{"compound": "V₂Ru₅SiB₂", "space_group": "P4/mbm", "method": "r²SCAN", "states at the Fermi level [per eV per atom]": 0.33}